Cd3SSe2 (#157), Te substituting for Se (site 2 of 2), 1 out of 12
functional: PET-OMat-S (machine-learned potential)
energy of substitution: 0.39 eV

Mg5ZnGa2 (P63/mmc), Cu substituting for Zn, 1 in 6
functional: N12
electronic DOS in a window of about ±0.4 eV centered on the Fermi energy: 0.290 states/eV per atom

Sc2Au2Zn3 (#12), (100) surface plane, slab thickness = 4.4 Å
functional: PBEsol
electronic DOS in a window of about ±0.2 eV centered on the Fermi energy: 0.794 states/eV per atom

Pd3Cu (#194), (0001) surface plane, slab thickness = 11.1 Å
functional: HSE06
electronic DOS in a window of about ±0.2 eV centered on the Fermi energy: 0.622 states/eV per atom

BaPtZnIn (#160), Fe substituting for Pt, 1 out of 8
functional: r²SCAN+rVV10
remark: doubtful: it includes the strain energy of another functional's geometry
energy of substitution: 2.60 eV

Zr4N5, thin film exposing the (100) face, thickness ≈ 11 Å
functional: SOGGA
work function Φ: 2.45 eV

BiSbSeTe2, Br substituting for Te (next to 3 Bi) in a sheet, doped with 25% bromine
functional: r²SCAN+rVV10
theoretical max. energy gap near E_F: 0.537 eV
theoretical energy gap between occupied and unoccupied states: 0.000 eV

Pd7Au (#225)
functional: SevenNet-0 (machine-learned potential)
E_form: -0.02 eV/atom

TeSe3O8 (Pm)
functional: HSE06+D3
remark: doubtful: two programs disagree under rev-vdW-DF2
unit cell dimension c: 7.783 Å

KNO2 (#14), (010) surface plane, slab thickness = 14.3 Å
functional: LDA
remark: doubtful: it includes the strain energy of another functional's geometry
E_surf: 0.27 J/m2

BaMg2Si2 (#139), K substituting for Ba, 1 out of 5
functional: r2SCAN
energy of substitution: 1.31 eV

hcp Cu (#194)
functional: BEEF-vdW
theoretical band gap E_g: 0.00 eV
expt.: Cu (Fm-3m): band gap = 0 eV (a metal, no gap)